Q: What does LAK on r2SCAN geometries give for an O atom (bonded to 1 In, 1 Ga and 1 Zn; to 1 In, 1 Ga and 2 Zn without the defect; 1.64 Å from the defect) at interstitial H (charge -1; as a hydroxyl; nearest metals Zn at 2.2 Å, Zn at 2.4 Å, In at 2.8 Å, Ga at 2.9 Å and Zn at 3.1 Å) in amorphous InGaZnO₄ (remark: such values missed their lab check; a learned potential made the glass; metals trap two of the electrons, and in HSE06 such forms are almost never as stable as charge +1; includes a lasting rearrangement of the glass)?
A: The ¹⁷O NMR quadrupolar coupling parameter C_Q is -2.75 MHz.